Crystal; Symmetry; Functional; Calculated band gap [eV]
TlAgMnBr6; P312, no. 149; r2SCAN+U+rVV10; 0.00
Ag2NiMn2S6; C2/m, no. 12; HSE06 hybrid DFT; 1.06